Computed values

Within r²SCAN with the gap of HSE06, with independent particles, Ba2YNbO6 in Fm-3m (gap: HSE06, wavelength: 190, period: 100, width: 30, height: 150) is found to have a film's refractive index n at 190 nm of 2.15 and a film's extinction coefficient k at 190 nm of 1.19.